Compound & Symmetry & System & Method & Remark & Result \\
\hline
tetragonal Mg$_{2}$ScPd$_{3}$ & P4/mmm & +3% uniaxial deformation along [110], cell otherwise fixed & HSE06 & without LO-TO splitting & highest optical phonon frequency at Γ 305 cm⁻¹ \\
rhombohedral Sr$_{4}$N$_{2}$HBr & R$\bar{3}$m & - & TPSS & - & E$_{form}$ -1.03 eV/atom \\